Calculated properties

* diamond (carbon), interstitial B (B(i)) diffusion, path: the lowest for long-range travel, charge +1: PBEsol (remark: a rival form or path lies close; the same calculation in r2SCAN missed its lab check) minimum eigenvalue of ΔPij = Pij(saddle) − ⟨Pij(ground state)⟩, averaged over orientations, P being the elastic dipole tensor (positive for expansion) -18.4 eV, ΔP2 (ΔP1 ≤ ΔP2 ≤ ΔP3), principal values of the saddle-point elastic dipole minus the orientation-averaged ground-state dipole, positive = expansive -16.5 eV, maximum eigenvalue of the elastic dipole difference P_saddle − ⟨Pgs⟩, with ⟨ ⟩ the average over orientations (positive = expansive) 21.9 eV
* 4H-silicon carbide, interstitial Sn (Sn(i)) diffusion, path: the lowest for long-range travel within one plane, charge 0: HSE06 (remark: depends on the cell's size; not checked against measurements) minimum eigenvalue of ΔPij = Pij(saddle) − ⟨Pij(ground state)⟩, averaged over orientations, P being the elastic dipole tensor (positive for expansion) -19.9 eV, ΔP2 (ΔP1 ≤ ΔP2 ≤ ΔP3), principal values of the saddle-point elastic dipole minus the orientation-averaged ground-state dipole, positive = expansive -13.4 eV, maximum eigenvalue of the elastic dipole difference P_saddle − ⟨Pgs⟩, with ⟨ ⟩ the average over orientations (positive = expansive) 34.6 eV
* Rh (Fm-3m), Ge migration by the vacancy mechanism, path: the lowest for long-range travel, on Rh's site, paired with a vacancy of Rh: r2SCAN (remark: the same calculation in PBEsol missed its lab check) minimum eigenvalue of ΔPij = Pij(saddle) − ⟨Pij(ground state)⟩, averaged over orientations, P being the elastic dipole tensor (positive for expansion) 0.6 eV, ΔP2 (ΔP1 ≤ ΔP2 ≤ ΔP3), principal values of the saddle-point elastic dipole minus the orientation-averaged ground-state dipole, positive = expansive 1.8 eV, maximum eigenvalue of the elastic dipole difference P_saddle − ⟨Pgs⟩, with ⟨ ⟩ the average over orientations (positive = expansive) 11.1 eV
* α-titanium (#194), vacancy-assisted diffusion of substitutional Zr on Ti sites, path: the lowest for long-range travel: r2SCAN (remark: a rival form or path lies close; the same calculation in PBEsol missed its lab check) minimum eigenvalue of ΔPij = Pij(saddle) − ⟨Pij(ground state)⟩, averaged over orientations, P being the elastic dipole tensor (positive for expansion) -3.5 eV, ΔP2 (ΔP1 ≤ ΔP2 ≤ ΔP3), principal values of the saddle-point elastic dipole minus the orientation-averaged ground-state dipole, positive = expansive -2.1 eV, maximum eigenvalue of the elastic dipole difference P_saddle − ⟨Pgs⟩, with ⟨ ⟩ the average over orientations (positive = expansive) 6.1 eV
* C54 titanium disilicide (#70), vacancy-assisted diffusion of substitutional Mn on Ti sites, path: the lowest for long-range travel along one line: PBEsol (remark: a rival form or path lies close; not checked against measurements) minimum eigenvalue of ΔPij = Pij(saddle) − ⟨Pij(ground state)⟩, averaged over orientations, P being the elastic dipole tensor (positive for expansion) -2.0 eV, ΔP2 (ΔP1 ≤ ΔP2 ≤ ΔP3), principal values of the saddle-point elastic dipole minus the orientation-averaged ground-state dipole, positive = expansive 9.5 eV, maximum eigenvalue of the elastic dipole difference P_saddle − ⟨Pgs⟩, with ⟨ ⟩ the average over orientations (positive = expansive) 17.6 eV
* boron nitride (#216), interstitial F (F(i)) diffusion, path: the lowest for long-range travel, charge -1: PBEsol (remark: depends on the cell's size; not checked against measurements) minimum eigenvalue of ΔPij = Pij(saddle) − ⟨Pij(ground state)⟩, averaged over orientations, P being the elastic dipole tensor (positive for expansion) -18.5 eV, ΔP2 (ΔP1 ≤ ΔP2 ≤ ΔP3), principal values of the saddle-point elastic dipole minus the orientation-averaged ground-state dipole, positive = expansive -14.0 eV, maximum eigenvalue of the elastic dipole difference P_saddle − ⟨Pgs⟩, with ⟨ ⟩ the average over orientations (positive = expansive) 43.7 eV
* aluminum nitride, vacancy-assisted diffusion of substitutional Ga on Al sites, path: the lowest for long-range travel within one plane, charge -3: r2SCAN (remark: a rival form or path lies close; not checked against measurements) minimum eigenvalue of ΔPij = Pij(saddle) − ⟨Pij(ground state)⟩, averaged over orientations, P being the elastic dipole tensor (positive for expansion) -13.9 eV, ΔP2 (ΔP1 ≤ ΔP2 ≤ ΔP3), principal values of the saddle-point elastic dipole minus the orientation-averaged ground-state dipole, positive = expansive -1.7 eV, maximum eigenvalue of the elastic dipole difference P_saddle − ⟨Pgs⟩, with ⟨ ⟩ the average over orientations (positive = expansive) 4.5 eV
* α-quartz silicon dioxide (#154), interstitial Li (Li(i)) diffusion, path: the lowest for long-range travel along one line, charge +1: r2SCAN (remark: not checked against measurements) minimum eigenvalue of ΔPij = Pij(saddle) − ⟨Pij(ground state)⟩, averaged over orientations, P being the elastic dipole tensor (positive for expansion) -1.1 eV, ΔP2 (ΔP1 ≤ ΔP2 ≤ ΔP3), principal values of the saddle-point elastic dipole minus the orientation-averaged ground-state dipole, positive = expansive -0.7 eV, maximum eigenvalue of the elastic dipole difference P_saddle − ⟨Pgs⟩, with ⟨ ⟩ the average over orientations (positive = expansive) 1.5 eV
* B31 nickel monosilicide, vacancy-assisted diffusion of substitutional B on Si sites, path: the lowest for long-range travel along one line: PBEsol (remark: a rival form or path lies close; not checked against measurements) minimum eigenvalue of ΔPij = Pij(saddle) − ⟨Pij(ground state)⟩, averaged over orientations, P being the elastic dipole tensor (positive for expansion) -0.3 eV, ΔP2 (ΔP1 ≤ ΔP2 ≤ ΔP3), principal values of the saddle-point elastic dipole minus the orientation-averaged ground-state dipole, positive = expansive 4.6 eV, maximum eigenvalue of the elastic dipole difference P_saddle − ⟨Pgs⟩, with ⟨ ⟩ the average over orientations (positive = expansive) 6.1 eV
* zinc-blende Si0.5Ge0.5 (#216), interstitial H (H(i)) diffusion, an ordered alloy, path: the lowest for long-range travel, charge +1: HSE06 (remark: not checked against measurements) minimum eigenvalue of ΔPij = Pij(saddle) − ⟨Pij(ground state)⟩, averaged over orientations, P being the elastic dipole tensor (positive for expansion) -4.0 eV, ΔP2 (ΔP1 ≤ ΔP2 ≤ ΔP3), principal values of the saddle-point elastic dipole minus the orientation-averaged ground-state dipole, positive = expansive -3.3 eV, maximum eigenvalue of the elastic dipole difference P_saddle − ⟨Pgs⟩, with ⟨ ⟩ the average over orientations (positive = expansive) -1.6 eV
* fluorite-type cobalt disilicide, vacancy-assisted diffusion of substitutional In on Co sites, path: the lowest for long-range travel: RPBE (remark: not checked against measurements) minimum eigenvalue of ΔPij = Pij(saddle) − ⟨Pij(ground state)⟩, averaged over orientations, P being the elastic dipole tensor (positive for expansion) 2.3 eV, ΔP2 (ΔP1 ≤ ΔP2 ≤ ΔP3), principal values of the saddle-point elastic dipole minus the orientation-averaged ground-state dipole, positive = expansive 5.8 eV, maximum eigenvalue of the elastic dipole difference P_saddle − ⟨Pgs⟩, with ⟨ ⟩ the average over orientations (positive = expansive) 10.8 eV
* ruthenium metal, vacancy-assisted diffusion of substitutional Re on Ru sites, path: the lowest for long-range travel: RPBE (remark: a rival form or path lies close; the same calculation in PBEsol missed its lab check) minimum eigenvalue of ΔPij = Pij(saddle) − ⟨Pij(ground state)⟩, averaged over orientations, P being the elastic dipole tensor (positive for expansion) 1.0 eV, ΔP2 (ΔP1 ≤ ΔP2 ≤ ΔP3), principal values of the saddle-point elastic dipole minus the orientation-averaged ground-state dipole, positive = expansive 1.6 eV, maximum eigenvalue of the elastic dipole difference P_saddle − ⟨Pgs⟩, with ⟨ ⟩ the average over orientations (positive = expansive) 13.0 eV